First-principles data

According to HISS, an N vacancy near the interface of pseudomorphic Al0.5Ga0.5N on GaN(0001) (6.1 Å into the Al0.5Ga0.5N from interface 1, the Ga face, (0001), of GaN against Al0.5Ga0.5N, at a site bonded to 2 Al + 2 Ga) (remark: one site in one model; one charge is only metastable; the same calculation in HSE06 missed its lab check) has an Et − Ev (0/-1), GaN of 4.10 eV. According to r²SCAN, O on N's site with added H near the interface of Al2O3 on GaN(0001) (depth 0.9 Å in the GaN, Ga-polar (0001) face against Al2O3, interface 1) (remark: one site in one model; the same calculation in HSE06 missed its lab check) has an Et − Ev (+2/0), GaN of 2.01 eV.